Computed values

| crystal | space group | case | theory | result |
|---|---|---|---|---|
| WPd₃Rh₅ | Imm2, no. 44 | - | r2SCAN+rVV10 | mean density of states in a window of roughly ±0.2 eV centred on EF 0.947 states/eV per atom |
| BaCa2Cu2Si2 | R-3m | - | DFT (PBEsol) | mean density of states in a window of roughly ±0.2 eV centred on EF 0.616 states/eV per atom |
| CaCu2Al | R-3m | on the lattice of BaCu2Al | HSE06 hybrid DFT | mean density of states in a window of roughly ±0.2 eV centred on EF 0.395 states/eV per atom; average electron speed at the Fermi level 8.565 10⁵ m/s |
| Ge3Si3C4 | R3m | at 4 GPa | DFT-LDA | mean density of states in a window of roughly ±0.2 eV centred on EF 0.212 states/eV per atom |